First-principles data

Q: What does rev-vdW-DF2 give for Ge in place of one Si atom 2.8 Å below the Si/Ti-terminated C54-TiSi2(131) surface (axes a < b < c) (remark: this method missed its lab check on pure metals)?
A: The substitution energy (Ge taken from solid Ge, Si returned to solid Si) is 0.33 eV and the segregation energy (from the like site 4.6 Å deep, negative if this site is favored) is 0.05 eV.

Task: estimate the rev-vdW-DF2 result for substitutional Ni at the Ta site 4.0 Å below the Al-terminated Al3Ta(110) surface (remark: this method missed its lab check on pure metals).
Answer: substitution energy (Ni taken from ferromagnetic solid Ni, Ta returned to solid Ta) 0.81 eV

Q: What does BEEF-vdW on rescaled rev-vdW-DF2 geometries give for Pd(100) with one Pd atom 1.9 Å below the surface replaced by Ni (remark: the same calculation in rev-vdW-DF2 missed its lab check on pure metals)?
A: The substitution energy (Ni taken from ferromagnetic solid Ni, Pd returned to solid Pd) is 0.23 eV.

Task: estimate the RPBE on rescaled rev-vdW-DF2 geometries result for Al(111) with one Al atom 4.7 Å below the surface replaced by N (N does not stay on-site when relaxed) (remark: the same calculation in rev-vdW-DF2 missed its lab check on pure metals).
Answer: substitution energy (N taken from gaseous NH3 minus 3/2 H2, Al returned to solid Al) 1.43 eV

Q: What does BEEF-vdW on rescaled rev-vdW-DF2 geometries give for substitutional Pt at the Ta site 1.2 Å below the Si-terminated TaSi2(10-12) surface (remark: the same calculation in rev-vdW-DF2 missed its lab check on pure metals)?
A: The substitution energy (Pt taken from solid Pt, Ta returned to solid Ta) is 0.23 eV and the segregation energy (from the like site 4.2 Å deep, negative if this site is favored) is -1.50 eV.

Task: estimate the BEEF-vdW on rescaled rev-vdW-DF2 geometries result for substitutional P on the Si site 3.5 Å below the Ni-terminated δ-Ni2Si(100) surface (indexed with b < a < c) (remark: the same calculation in rev-vdW-DF2 missed its lab check on pure metals; the clean slab may be magnetic).
Answer: substitution energy (P taken from gaseous PH3 minus 3/2 H2, Si returned to solid Si) 0.16 eV

Q: What does rev-vdW-DF2 give for stepped Rh(211) with one Rh atom at a depth of 2.2 Å replaced by Hf (remark: this method missed its lab check on pure metals)?
A: The substitution energy (Hf taken from solid Hf, Rh returned to solid Rh) is -2.81 eV and the segregation energy (from the like site 4.5 Å deep, negative if this site is favored) is -0.55 eV.

Task: estimate the rev-vdW-DF2 result for the H_Al defect 4.2 Å beneath the Al/Ni-terminated (110) surface of NiAl (H sits at the side of the vacancy, whose formation is included) (remark: this method missed its lab check on pure metals).
Answer: substitution energy (H taken from gaseous ½ H2, Al returned to solid Al) 2.57 eV

Task: estimate the rev-vdW-DF2 result for Al_Mo defect 1.2 Å beneath the Si-terminated hexagonal MoSi2(10-11) surface (Al does not stay on-site when relaxed) (remark: this method missed its lab check on pure metals).
Answer: substitution energy (Al taken from solid Al, Mo returned to solid Mo) 1.45 eV and segregation energy (from the like site 4.6 Å deep, negative if this site is favored) -1.43 eV

Task: estimate the BEEF-vdW on rescaled rev-vdW-DF2 geometries result for substitutional Ga at the Rh site 2.3 Å below the Al/Rh-terminated RhAl(110) surface (remark: the same calculation in rev-vdW-DF2 missed its lab check on pure metals).
Answer: substitution energy (Ga taken from gaseous GaH3 minus 3/2 H2, Rh returned to solid Rh) 0.99 eV and segregation energy (from the like site 4.3 Å deep, negative if this site is favored) -0.71 eV

Task: estimate the BEEF-vdW on rescaled rev-vdW-DF2 geometries result for I in place of one Ru atom 1.3 Å below the Al-terminated RuAl(100) surface (remark: the same calculation in rev-vdW-DF2 missed its lab check on pure metals; metastable, as the impurity lies over 1 eV lower away from the site).
Answer: substitution energy (I taken from gaseous HI minus ½ H2, Ru returned to solid Ru) 4.96 eV and segregation energy (from the like site 4.3 Å deep, negative if this site is favored) 0.91 eV

Q: What does r²SCAN+rVV10 on rescaled rev-vdW-DF2 geometries give for the Hf_Al defect 4.1 Å beneath the Al/Co-terminated (110) surface of CoAl (remark: the same calculation in rev-vdW-DF2 missed its lab check on pure metals; the slab may have a lower magnetic state)?
A: The substitution energy (Hf taken from solid Hf, Al returned to solid Al) is 0.76 eV.

Q: What does RPBE on rescaled rev-vdW-DF2 geometries give for Ge in place of one Ni atom in the top plane of the ferromagnetic Ni(100) surface (remark: the same calculation in rev-vdW-DF2 missed its lab check on pure metals)?
A: The substitution energy (Ge taken from solid Ge, Ni returned to ferromagnetic solid Ni) is -1.48 eV and the segregation energy (from the like site 5.2 Å deep, negative if this site is favored) is -0.69 eV.

Q: What does BEEF-vdW on rescaled rev-vdW-DF2 geometries give for one P atom replacing one Si atom 5.1 Å under the Si-terminated (011) face of PtSi (indexed with b < a < c) (remark: the same calculation in rev-vdW-DF2 missed its lab check on pure metals)?
A: The substitution energy (P taken from gaseous PH3 minus 3/2 H2, Si returned to solid Si) is 0.77 eV.

Q: What does RPBE on rescaled rev-vdW-DF2 geometries give for a single B-for-Ta substitution 0.9 Å deep in the N-terminated ε-TaN(10-11) slab (B does not stay on-site when relaxed) (remark: the same calculation in rev-vdW-DF2 missed its lab check on pure metals)?
A: The substitution energy (B taken from gaseous BH3 minus 3/2 H2, Ta returned to solid Ta) is 1.03 eV and the segregation energy (from the like site 3.3 Å deep, negative if this site is favored) is -1.66 eV.

Q: What does r²SCAN+rVV10 on rescaled rev-vdW-DF2 geometries give for B substituting for one Si atom 4.2 Å beneath the Ru/Si-terminated (110) surface of CsCl-type RuSi (remark: the same calculation in rev-vdW-DF2 missed its lab check on pure metals)?
A: The substitution energy (B taken from gaseous BH3 minus 3/2 H2, Si returned to solid Si) is 0.74 eV.